DFT results

r2SCAN+U run on Ba2Ni3O8 (No. 12) finished: conduction-band effective mass = 3.60 m0
r2SCAN+rVV10 run on Cs2ZnZrS4 (No. 70) finished: conduction-band effective mass = 1.80 m0
r2SCAN+U run on Sr2La2MgMnO8 (No. 12) finished: conduction-band effective mass = 0.73 m0
r2SCAN+U+rVV10 run on TlCrH2Cl8 (No. 2) finished: conduction-band effective mass = 0.95 m0